DFT results

Within DFT-PBEsol, Al3PtCu4 (space group P2/m, no. 10) is found to have a density of electronic states g(E) within roughly 0.2 eV on either side of the Fermi level of 0.299 states/eV per atom.
Within DFT (r2SCAN), FeNi3S4 (space group P-43m, no. 215) (remark: doubtful) is found to have a density of electronic states g(E) within roughly 0.2 eV on either side of the Fermi level of 0.536 states/eV per atom, a degree of spin polarisation around EF of 64.04 %, a GH of 26.52 GPa, an isotropic Young's modulus in the Voigt–Reuss–Hill (VRH) scheme of 68.66 GPa, a stiffness matrix element C11 of 110.0 GPa and a stiffness matrix element C12 of 28.46 GPa.
Within DFT (r2SCAN), Hg4MnSe4Te (space group I-4, no. 82) is found to have a density of electronic states g(E) within roughly 0.2 eV on either side of the Fermi level of 0.030 states/eV per atom, a degree of spin polarisation around EF of 88.65 %, a maximum atom-resolved spin moment of 4.419 μ_B and an orbital magnetic moment μL of the most magnetic species of 0.009 μ_B.
Within DFT (r2SCAN), Ta3WB3 (space group R3m) is found to have a density of electronic states g(E) within roughly 0.2 eV on either side of the Fermi level of 0.392 states/eV per atom.